Calculated properties

a free-standing (111) film of 2 cation layers cut from monoclinic (P21/c) ZrO2, bare; r2SCAN+rVV10 (remark: not checked against measurements); effective coordination number in cation layer 1 (counted from the surface, mean of both faces): 5.5
a free-standing (111) film of 3 cation layers cut from monoclinic (P21/c) Hf0.5Zr0.5O2, Hf and Zr in alternate planes, with 4 H2O taken up on each face per 49 Å² cell; r2SCAN+rVV10 (remark: not checked against measurements; sensitive to the arrangement of H); effective coordination number in cation layer 1 (counted from the face with the higher vacuum level): 6.6; effective coordination number in cation layer 2 (counted from the face with the higher vacuum level): 6.6; effective coordination number in cation layer 3 (counted from the face with the higher vacuum level): 6.7